Computed values

r2SCAN shifted to the HSE06 gap predicts that O6 Te1 Th1 Tl2 in Fm3̄m, cubic has a static refractive index n(0) of 2.22, an optical dielectric constant of 4.91, a refractive index at 589 nm of 2.29, a Vd of 22, a direct optical absorption onset E_onset at 1 μm⁻¹ of 3.40 eV and a computed onset–gap separation (E_onset − E_gap) of 0.01 eV.
r2SCAN+rVV10 shifted to the HSE06 gap gives Ce1 Pu3 S8 Tl4 in R3̄m, rhombohedral a static refractive index n(0) of 2.46, an optical dielectric constant of 6.06, a refractive index at 589 nm of 2.61, a long-wavelength birefringence of 0.117, a birefringence at 589 nm of 0.198 and a direct optical absorption onset E_onset at 1 μm⁻¹ of 2.49 eV.
r2SCAN+rVV10 shifted to the HSE06 gap gives C₆H₂Cl₃I in P2₁/c, monoclinic a static refractive index n(0) of 1.90, an optical dielectric constant of 3.62, a refractive index at 589 nm of 1.96, a long-wavelength birefringence of 0.474, a birefringence at 589 nm of 0.538 and a Vd of 20.
r2SCAN shifted to the HSE06 gap + spin-orbit coupling predicts that TlIrCl6 in R-3m has a static refractive index n(0) of 2.17, an optical dielectric constant of 4.69, a refractive index at 589 nm of 1.79, a long-wavelength birefringence of 0.745, a birefringence at 589 nm of 0.010 and a direct optical absorption onset E_onset at 1 μm⁻¹ of 1.80 eV.
r2SCAN+rVV10 shifted to the HSE06 gap gives Sc1 Se3 Y1 in Imm2, orthorhombic a static refractive index n(0) of 2.68, an optical dielectric constant of 7.16, a refractive index at 589 nm of 3.03, a long-wavelength birefringence of 0.090, a birefringence at 589 nm of 0.147 and a direct optical absorption onset E_onset at 1 μm⁻¹ of 2.37 eV.
r2SCAN+rVV10 shifted to the HSE06 gap predicts that Pa1 S3 Tl1 in R3̄, rhombohedral has a static refractive index n(0) of 2.58, an optical dielectric constant of 6.66, a refractive index at 589 nm of 2.97, a long-wavelength birefringence of 0.116, a birefringence at 589 nm of 0.179 and a direct optical absorption onset E_onset at 1 μm⁻¹ of 2.16 eV.
r2SCAN shifted to the HSE06 gap predicts that NaAcTe2O8 in I-4 has a static refractive index n(0) of 1.85, an optical dielectric constant of 3.41, a refractive index at 589 nm of 1.88, a long-wavelength birefringence of 0.026, a birefringence at 589 nm of 0.026 and a Vd of 32.
r2SCAN shifted to the HSE06 gap predicts that cupric phosphate (Cu₃(PO₄)₂) in P2₁/c, monoclinic has a static refractive index n(0) of 1.87, an optical dielectric constant of 3.49, a refractive index at 589 nm of 1.92, a long-wavelength birefringence of 0.045, a birefringence at 589 nm of 0.058 and a Vd of 21.
r2SCAN shifted to the HSE06 gap predicts that CuMo₃O₁₀·H₂O in Pnma, orthorhombic has a static refractive index n(0) of 2.08, an optical dielectric constant of 4.31, a refractive index at 589 nm of 2.14, a long-wavelength birefringence of 0.081, a birefringence at 589 nm of 0.083 and a Vd of 24.
r2SCAN+U shifted to the HSE06 gap gives As2 Fe1 O8 Tl1 in I4̄m2, tetragonal a static refractive index n(0) of 2.06, an optical dielectric constant of 4.25, a refractive index at 589 nm of 2.14, a long-wavelength birefringence of 0.108, a birefringence at 589 nm of 0.112 and a Vd of 16.
r2SCAN shifted to the HSE06 gap + spin-orbit coupling gives H1 K3 Po1 in Pm3̄m, cubic a static refractive index n(0) of 2.05, an optical dielectric constant of 4.20, a refractive index at 589 nm of 2.23, a Vd of 6.3, a direct optical absorption onset E_onset at 1 μm⁻¹ of 2.79 eV and a computed onset–gap separation (E_onset − E_gap) of 0.01 eV.
r2SCAN+rVV10 shifted to the HSE06 gap predicts that Na3AgBr4 in Pm-3m has a static refractive index n(0) of 1.84, an optical dielectric constant of 3.38, a refractive index at 589 nm of 1.89, a Vd of 25, a direct optical absorption onset E_onset at 1 μm⁻¹ of 4.10 eV and a computed onset–gap separation (E_onset − E_gap) of 1.42 eV.
r2SCAN+rVV10 shifted to the HSE06 gap predicts that Al1 Cl4 Sb2 Se2 in P1̄, triclinic has a static refractive index n(0) of 2.45, an optical dielectric constant of 6.00, a refractive index at 589 nm of 2.81, a long-wavelength birefringence of 0.506, a birefringence at 589 nm of 1.054 and a direct optical absorption onset E_onset at 1 μm⁻¹ of 1.85 eV.
r2SCAN+rVV10 shifted to the HSE06 gap predicts that C₉H₂₀Cl₂N₂O₅Pt in P1̄, triclinic has a static refractive index n(0) of 1.72, an optical dielectric constant of 2.95, a refractive index at 589 nm of 1.75, a long-wavelength birefringence of 0.051, a birefringence at 589 nm of 0.057 and a Vd of 34.
r2SCAN shifted to the HSE06 gap + spin-orbit coupling gives CaMg2BiAs in P3m1 a static refractive index n(0) of 3.12, an optical dielectric constant of 9.75, a refractive index at 589 nm of 3.99, a long-wavelength birefringence of 0.111, a birefringence at 589 nm of 0.037 and a direct optical absorption onset E_onset at 1 μm⁻¹ of 1.28 eV.
r2SCAN shifted to the HSE06 gap predicts that F6 Ge1 Sn1 in Fm3̄m, cubic has a static refractive index n(0) of 1.52, an optical dielectric constant of 2.32, a refractive index at 589 nm of 1.55, a Vd of 28, a direct optical absorption onset E_onset at 1 μm⁻¹ of 5.46 eV and a computed onset–gap separation (E_onset − E_gap) of 0.53 eV.